First-principles data

We ran GGA-PBEsol on cubic ScIn$_{3}$N$_{4}$ (space group Pm-3m) ((001) biaxial strain, ε = -4.5%) (remark: without LO-TO splitting) and found that its highest-frequency Γ mode without LO–TO splitting is 604 1/cm.

We ran r2SCAN meta-GGA on PtGe (space group P213) and found that its N(E) within ~0.4 eV of E$_{F}$ is 0.279 states/eV per atom and its max. Γ phonon freq. (computed cell) is 183.7 1/cm.